Simulation summary

According to r2SCAN+rVV10, Tl2SiSe3 (P-1, no. 2) has a ΔH_f of -0.5 eV per atom.
At the DFT (r2SCAN) level, Mg8Zr16N24H (P1, no. 1) (non-spin-polarized) shows a ΔH_f of -1.7 eV per atom.
At the DFT (r2SCAN) level, Ti5Ru6Sb3 (R3m) shows a ΔH_f of -0.7 eV per atom.
At the DFT (r2SCAN) level, La3Nd2Ge3 (P63/mcm) shows a ΔH_f of -0.8 eV per atom.
At the DFT (r2SCAN) level, Pd2Cu9Au2Zn3Sb2 (P4mm, no. 99) shows a ΔH_f of -0.1 eV per atom.
At the DFT (r2SCAN) level, Cs3Na2Ti8O18 (Cm, no. 8) shows a ΔH_f of -3.0 eV per atom.
According to DFT (r2SCAN), Mn5Ge4O18 (C2/m) has a ΔH_f of -1.9 eV per atom.
According to r2SCAN+U, CdNiPd3O8 (R-3m, no. 166) has a ΔH_f of -0.8 eV per atom.